In3BiTe6 in P21/m was studied in r²SCAN+rVV10, where its magnetization M equals 0.0 Bohr magnetons per atom.
TiIn8CaNa10S20 in P2/m was studied in DFT-HSE06, where its calculated bandgap equals 1.6 eV.
Within diffusion Monte Carlo on cohesion (with LDA's fixed nodes, against r²SCAN+rVV10), Si4ON5H in Cm is found to have a cohesive energy correction ΔE_coh from diffusion quantum Monte Carlo of -0.03 eV atom⁻¹.
GaReI6 in P21/m was studied in r²SCAN+rVV10, where its magnetization M equals 0.0 Bohr magnetons per atom.
Within r²SCAN+rVV10, MoNbAlO7 in P21212 is found to have a D_calc of 4.78 g/cm³, an energy above the convex hull of competing phases of 36 meV/atom and a cohesion energy of 6.33 eV atom⁻¹.
Within DFT-HSE06, AlB2O5H in P21/c is found to have a calculated bandgap of 8.3 eV.
Within r²SCAN+U+rVV10, NiBi3O6 in P-1 is found to have an average volume per atom of 15 Å^3/atom.
Within r²SCAN+U, MnCo2SiO6 in P2/c is found to have a largest site-resolved magnetic moment of 2.89 μB, a μ_0M_s of 0.33 T and a lowest energy among non-FM spin configurations, referenced to FM of -18 meV per magnetic atom.
Within DFT-r2SCAN, Sn2AgHf in I4/mmm is found to have an E_f of -0.1 eV atom⁻¹.
ZnPtSi(111) surface in F-43m was studied in DFT-r2SCAN, where its specific surface energy equals 1.0 J/m^2.
Within r²SCAN+rVV10, AuSbTe3 in P21/m is found to have an average volume per atom of 28 Å^3/atom.
YInB2O6 in R-3 was studied in DFT-r2SCAN, where its E_f equals -2.8 eV atom⁻¹.
Within DFT-r2SCAN, Co4MnTiGe2(113) surface in P4/mmm is found to have a specific surface energy of 2.3 J/m^2.
Within r²SCAN+rVV10, KV6Se8 in P1 is found to have an E_f of -1.1 eV atom⁻¹.
Within DFT-r2SCAN, CuFe2Ge in P-3m1 is found to have a magnetization M of 1.3 Bohr magnetons per atom.
IrSiO4 in P1 (ISPIN = 1) was studied in DFT-r2SCAN, where its average volume per atom equals 11 Å^3/atom.
Sc3Ge2 in P4/mbm was studied in DFT-r2SCAN (remark: the magnetic order is undecided), where its magnetization M equals 0.0 Bohr magnetons per atom.
Within DFT-r2SCAN, the (0001) surface of CaNdCo2 in R3m is found to have a specific surface energy of 0.4 J/m^2.
Ga5BaSi3 in Pbcm was studied in DFT-r2SCAN, where its magnetization M equals 0.0 Bohr magnetons per atom.
Within r²SCAN+rVV10, Pd5MgP4 in P4/mbm is found to have a D_calc of 7.26 g/cm³, an energy above the convex hull of competing phases of 87 meV/atom, a cohesion energy of 4.32 eV atom⁻¹ and a Fermi-level density of states of 0.22 per eV per atom.
Within DFT-r2SCAN, Ga3W2Si in Cmce (ISPIN = 1) is found to have a D_calc of 9.86 g/cm³, a cohesion energy of 4.82 eV atom⁻¹ and a Fermi-level density of states of 0.43 per eV per atom.
MoLu2O5 in C2/m was studied in DFT-r2SCAN (remark: the magnetic order is undecided), where its largest site-resolved magnetic moment equals 0.14 μB, its μ_0M_s equals 0.04 T, its magnitude of the spin polarization at the Fermi level equals 42 % and its lowest energy among non-FM spin configurations, referenced to FM equals 2 meV per magnetic atom.
Within r²SCAN+rVV10, Sc2CHF in R-3m is found to have a D_calc of 3.42 g/cm³, an energy above the convex hull of competing phases of 16 meV/atom and a cohesion energy of 5.61 eV atom⁻¹.
In2Zn2Se5 in C2 was studied in r²SCAN+rVV10, where its average volume per atom equals 26 Å^3/atom.